Computed values

interstitial H in a-InGaZnO4 at a reduced density of 5.24 g/cm³, charge state -1, H bonded to Ga (1.58 Å), closest O 2.30 Å away from H
functional: r2SCAN
remark: a learned potential made the glass; this method's wavenumbers just missed their lab check
ω_max of H (harmonic): 1835 cm-1
Q_B(H): -0.43 e

e + B(O)H → H + BO+ + 2e (dissociative ionization, gas phase)
functional: r²SCAN-D4//ωB97X-D3(BJ)
remark: not checked against measurements
thermochemical threshold E_th(0 K): 17.84 eV

aqueous-phase Si–N bond breaking by HF in silicon nitride modeled by the Si(NHSiH3)2F-NHSiH3 cluster, extra explicit waters: 3, etchant: 1 M, mechanism: associative
functional: LC-ωPBE-D3(BJ)/SMD//B3LYP-D4
remark: this method missed its lab check; the change with temperature is unreliable; ωB97M-V's Si-N barriers are far below those from measured etch rates
log10 of the pseudo-first-order Eyring rate constant per bond in s⁻¹ at 80 °C and 1 mol/L etchant: 3.6

isolated system of one neutral neon atom and one neutral rhodium atom, lowest-energy electronic solution found, vs. two non-interacting atoms
functional: scalar-relativistic MP2
remark: not checked against measurements; less sure, as one determinant describes the pair poorly
V(r = 0.9 Å): 110.7 eV
V(r = 1.6 Å): 4.599 eV
V(r = 1.8 Å): 1.770 eV

gas-phase electron-impact dissociative ionization RhH2F + e⁻ → H⁺ + RhHF + 2e⁻
functional: ωB97M-V//ωB97X-D3(BJ)
remark: not checked against measurements; a species has a lower, rearranged form
thermochemical threshold E_th(0 K): 16.14 eV

single Y atom on suspended graphene with a hexavacancy (one C6 ring missing) whose 6 rim atoms are each saturated with one H, at the saddle point for penetration through the sheet
functional: r²SCAN+rVV10
E_def of the sheet: 2.93 eV

diamond cubic Si (No. 227), Pd on a lattice site (Pd_Si), charge 0, atom: Si with 3 Si at 2.30 to 2.39 Å and 1 Pd at 2.34 Å, 2.3 Å from the defect
functional: HSE06 ΔSCF on r²SCAN geometries
remark: such values missed their lab check; the ground state's spin is unsure; one k-point can split like atoms by about 0.3 eV; the frozen core may make Si's shifts 10 to 20% too large
Si 2p core-level binding energy shift from the defect-free crystal: -0.66 eV

CF2C(O)CCO adsorbed on Cu(111)
functional: r²SCAN+rVV10//rev-vdW-DF2
remark: the same calculation in rev-vdW-DF2 missed its lab check
energy of formation from H2O(g), CH4(g), HF(g) and H2(g): 9.24 eV

Si₂Ge-back-bonded Ge dangling bond near the interface of SiO2 with strain-free Si0.5Ge0.5(001), distance from interface 2 into the Si0.5Ge0.5: 0.5 Å
functional: r2SCAN
remark: one site in one model; one charge is only metastable; the same calculation in HSE06 failed its lab check on Si and SiC
+1/0 CTL relative to the Si0.5Ge0.5 VBM: -0.71 eV
0/-1 CTL relative to the Si0.5Ge0.5 VBM: -0.09 eV

the gas-phase dissociative electron attachment e⁻ + nBu → CH3CH2CH2CH⁻ + H, parent molecule: butyl radical
functional: CCSD(T)//ωB97X-D3(BJ)
remark: not checked against measurements
thermochemical threshold E_th(0 K): 4.00 eV

theta-Al2O3, Ga_i diffusion, path: the lowest for long-range travel along one line, charge +1
functional: r2SCAN
remark: a rival form or path lies close; not checked against measurements
minimum eigenvalue of ΔP_ij = P_ij(saddle) − ⟨P_ij(ground state)⟩, averaged over orientations, P being the elastic dipole tensor (positive for expansion): -11.4 eV
intermediate principal value of the saddle-point elastic dipole tensor relative to the orientation-averaged ground state (positive = expansive): 0.2 eV
max. principal value of the migration dipole tensor, transition state minus orientational average of the ground state (> 0 for expansion): 5.0 eV

the reaction CH2CHCH* → CH2CHC* + H* on Rh(111)
functional: RPBE//rev-vdW-DF2
activation barrier relative to the adsorbed reactant: 0.38 eV